| formula | space group | case | method | remark | result | measured |
|---|---|---|---|---|---|---|
| MoSi2-type Hf2Cu | I4/mmm | (110) surface, 11.0 Å film | r²SCAN+rVV10 | - | density of states within about 0.2 eV of the Fermi level 0.863 states/eV per atom | - |
| NbTiGe₄(110) surface | F222 | 8.6 Å thick film | PET-OMAD-S (machine-learned potential) | - | surface energy 2.0 J/m2 | - |
| ordered Ga₀.₇₅Al₀.₂₅P₀.₇₅Sb₀.₂₅ | Pmm2 | - | PBEsol | - | hole mass (harmonic mean over directions) 0.294 m_e; shear modulus (Hill average) 44.40 GPa; Young's modulus (Hill average) 111.3 GPa; highest zone-centre vibration of the computed cell 419.8 cm⁻¹ | - |
| ordered PtNiGe₀.₅Si₀.₅(112̄0) surface | P3m1 | 3.9 Å thick film | PBEsol | - | density of states within about 0.2 eV of the Fermi level 0.678 states/eV per atom | - |
| Ni₅Pt₂IrSi₄ | P3m1 | - | MS2 | - | density of states within about 0.4 eV of the Fermi level 0.436 states/eV per atom | - |
| AlGa₂Sb₃(112̄0) surface | P3m1 | 6.6 Å thick film | r2SCAN | - | electron affinity 4.7 eV | - |
| stishovite (silicon(IV) oxide) | - | (001)-oriented surface, 12.1 Å thick film | PBEsol+D3 | doubtful: it includes the strain energy of another functional's geometry | surface energy 3.3 J/m2 | SiO2 (amorphous): mean surface energy 0.26 J/m² (296 K, total surface energy (enthalpy), heat of solution) |
| lithium indate(100) surface | I4₁/amd | 4.3 Å thick film | HSE06@PBE | - | ionization energy 6.6 eV | - |